{"compound": "short-circuited Pt(001)/PbTiO3(001)/Pt(001) capacitor with a tetragonal P4mm film", "system": "9 cation planes thick, ending in PbO, fcc Pt strained to fit the film, abrupt single-domain model", "method": "r²SCAN+rVV10", "remark": "not checked against measurements; the film is so thin that its interfaces distort its middle", "out-of-plane polarization at the film center normalized to the bulk value [%]": 93}
{"compound": "ferroelectric Pca2_1 Hf0.5Zr0.5O2(111) film sandwiched between Ru(0001) electrodes under short-circuit conditions", "system": "6 cation planes thick, ordered alloy, hcp Ru strained to fit the film, abrupt single-domain model, polarization counted from cubic fluorite, with 1 O removed for each outermost cation at its top interface, polarized toward the top interface", "method": "r²SCAN+rVV10", "remark": "not checked against measurements", "out-of-plane polarization at the film center normalized to the bulk value [%]": 86}
{"compound": "short-circuited Al(001)/KNbO3(001)/Al(001) capacitor with a tetragonal P4mm film", "system": "17 cation planes thick, ending in KO, fcc Al strained to fit the film, abrupt single-domain model", "method": "r²SCAN+rVV10", "remark": "not checked against measurements; an electrode reconstructed; carriers spilled into the film in r2SCAN+rVV10, so barriers and fields reflect a pinned band edge, not the interface", "out-of-plane polarization at the film center normalized to the bulk value [%]": 54}
{"compound": "a shorted capacitor of tetragonal (P4mm) BaTiO3 (001) between TiN(001) electrodes", "system": "16 cation planes thick, ending in TiO2 below and BaO above, rock-salt TiN strained to fit the film, abrupt single-domain model, polarized away from the top interface", "method": "r²SCAN+rVV10", "remark": "not checked against measurements; the electrode is strained by up to 6.1%; carriers spilled into the film in r2SCAN+rVV10, so barriers and fields reflect a pinned band edge, not the interface", "out-of-plane polarization at the film center normalized to the bulk value [%]": 99}